V_O near the interface of amorphous Al₂O₃ deposited on monolayer MoS₂ (z = 5.2 Å into a-Al₂O₃ (z = 0 at interface 1), bonding neighbors: 3 Al) was studied in HSE06+D3(BJ) (remark: one site in one model; one charge is only metastable; not converged with the cell's size; a lower structure may be missing; this method missed its lab check), where its (+2/0) charge transition level above the VBM of monolayer MoS₂ equals 3.25 eV, its (+2/0) thermodynamic charge transition level referenced to the conduction-band minimum of monolayer MoS₂, positive downward equals -1.13 eV, its E_t − E_v (+2/0), a-Al₂O₃ equals 4.03 eV and its conduction band minimum of amorphous Al₂O₃ minus the (+2/0) charge transition level equals 1.41 eV.